We ran DFT (LDA) on rhombohedral RuPdSi₄ (space group R3̄m) and found that its average DOS within approximately ±0.4 eV of the Fermi level is 0.372 states/eV per atom.
When the Zn_V defect in D022 VAl₃ (space group I4/mmm) (1 out of 9) is calculated with DFT (r2SCAN), the average DOS within approximately ±0.4 eV of the Fermi level is 0.282 states/eV per atom.
When a neutral Zr vacancy (14-fold site) in Zr6PdBi2 (space group P31m) (27-atom cell) is calculated with hybrid DFT (HSE06), the average DOS within approximately ±0.4 eV of the Fermi level is 0.617 states/eV per atom.
When tetragonal Ca₄RhPd₃ (space group P4/mmm) is calculated with optB88-vdW, the average DOS within approximately ±0.4 eV of the Fermi level is 0.410 states/eV per atom.
We ran HSE12 on tetragonal Y₂CoPtC (space group P4/mmm) and found that its average DOS within approximately ±0.4 eV of the Fermi level is 0.331 states/eV per atom.
We ran HISS on the neutral V_Rb defect (14-fold site) in monoclinic Rb₃As₂ (space group C2/c) (cell size N_atoms = 30) and found that its average DOS within approximately ±0.4 eV of the Fermi level is 0.814 states/eV per atom.
When La5Ag2Zn (space group I4/mcm) is calculated with DFT (LDA), the average DOS within approximately ±0.4 eV of the Fermi level is 1.154 states/eV per atom.
We ran hybrid DFT (HSE06) on the Y_Pu defect (next to 6 B, 2 Pu and 12 Rh) in hexagonal Pu₂Ir₃Rh₃B₄ (space group P6/mmm) (1 out of 4) and found that its average DOS within approximately ±0.4 eV of the Fermi level is 0.482 states/eV per atom, its spin polarisation near the Fermi level is 45.37 %, its total magnetic moment per cell is 13.74 μB and its maximum site-projected spin moment is 4.928 μB.
We ran DFT (r2SCAN) on the Au_Cu defect in trigonal Ni₃CuAl₆ (space group P3m1) (1 out of 4) and found that its average DOS within approximately ±0.4 eV of the Fermi level is 0.214 states/eV per atom.
We ran DFT (r2SCAN) on Se substituting for N in CrMo2CN2 (space group P-6m2) (1 in 8) and found that its average DOS within approximately ±0.4 eV of the Fermi level is 0.316 states/eV per atom, its spin polarisation near the Fermi level is 42.04 %, its total magnetic moment per cell is 9.516 μB and its maximum site-projected spin moment is 2.927 μB.
We ran r²SCAN+SOC on Li substituting for Mg in MgRhZn (space group I4mm) (1 in 9) and found that its average DOS within approximately ±0.4 eV of the Fermi level is 0.269 states/eV per atom.
We ran DFT-PBEsol on Ir substituting for Pt in PtNiCu2Al6 (space group Cm) (1 in 4) and found that its average DOS within approximately ±0.4 eV of the Fermi level is 0.223 states/eV per atom.
When the neutral V_W defect in monoclinic WMo₅C₃ (space group Cm) (cell size N_atoms = 36) is calculated with WC, the average DOS within approximately ±0.4 eV of the Fermi level is 0.502 states/eV per atom.
When the neutral Oᵢ defect in tetragonal LaY₂InO (space group P4/mmm) (cell size N_atoms = 30) is calculated with HISS, the average DOS within approximately ±0.4 eV of the Fermi level is 0.502 states/eV per atom.
When a nanosheet of TiNbMoS₆ is calculated with LDA (VWN) (remark: doubtful: the average over energy may be far from the value at the Fermi level itself, and can even change the other way), the average DOS within approximately ±0.4 eV of the Fermi level is 0.644 states/eV per atom.
We ran DFT-PBEsol on Sn substituting for Ge (next to 2 Co and 4 Fe) in Fe5CoGe6 (space group P2/m) (1 in 12) and found that its average DOS within approximately ±0.4 eV of the Fermi level is 0.793 states/eV per atom, its spin polarisation near the Fermi level is -48.15 %, its total magnetic moment per cell is 12.28 μB and its maximum site-projected spin moment is 1.491 μB.
We ran hybrid DFT (HSE06) on Zn substituting for Au in A15 Ta3Au (space group Pm-3n) (1 in 8) and found that its average DOS within approximately ±0.4 eV of the Fermi level is 0.794 states/eV per atom.
When MoMnFeAl (space group F-43m) is calculated with hybrid DFT (HSE06), the average DOS within approximately ±0.4 eV of the Fermi level is 0.280 states/eV per atom.
When Sb substituting for P (site 5 of 6) in TaNb3AsP3 (space group Cm) (1 in 12) is calculated with DFT (LDA), the average DOS within approximately ±0.4 eV of the Fermi level is 0.281 states/eV per atom.
We ran DFT (r2SCAN) on the Na_Pt defect (site 3 of 3) in tetragonal Pt₃Al (space group P4/mbm) (8.33% Na doping) and found that its average DOS within approximately ±0.4 eV of the Fermi level is 0.431 states/eV per atom.
We ran hybrid DFT (HSE06) on the neutral V_Co defect in rhombohedral Co₃Cu₃S₈ (space group R3̄m) (cell size N_atoms = 28) and found that its average DOS within approximately ±0.4 eV of the Fermi level is 0.320 states/eV per atom.
When the Li_Ag defect (site 2 of 2) in trigonal Co₂AgCu₂ (space group P3m1) (25% Li doping) is calculated with DFT-PBEsol, the average DOS within approximately ±0.4 eV of the Fermi level is 0.725 states/eV per atom, the spin polarisation near the Fermi level is -49.15 %, the total magnetic moment per cell is 12.65 μB and the maximum site-projected spin moment is 1.645 μB.
We ran hybrid DFT (HSE06) on tetragonal PdNi₂Si₂ (space group P4/mbm) and found that its average DOS within approximately ±0.4 eV of the Fermi level is 0.111 states/eV per atom, its modulus of rigidity (Hill average) is 79.01 GPa, its aggregate Young's modulus Y (VRH) is 209.7 GPa, its elastic constant C11 is 340.3 GPa, its elastic constant C12 is 146.6 GPa and its elastic constant C13 is 155.7 GPa.
We ran hybrid DFT (HSE06) on the Sn_In defect (site 3 of 3) in orthorhombic Ca₂In₈Ga (space group Cmmm) (1 out of 24) and found that its average DOS within approximately ±0.4 eV of the Fermi level is 0.392 states/eV per atom.